Calculated properties

KReF₆ (space group Fm3̄m), uniaxial ε_[110] = +3%, ε_⊥ = 0; WC; net spin moment 0.2 Bohr magnetons per atom
Mg₂Gd₃In (space group Cmmm); BEEF-vdW; net spin moment 3.7 Bohr magnetons per atom
Mn₃Fe₂Pt (space group P3m1); OFR2 (remark: not the ground state); net spin moment 2.8 Bohr magnetons per atom
BaVMnP₂ (space group I4̄m2), (001) biaxial strain, ε = -2.25%; HSE (remark: doubtful); net spin moment 0.4 Bohr magnetons per atom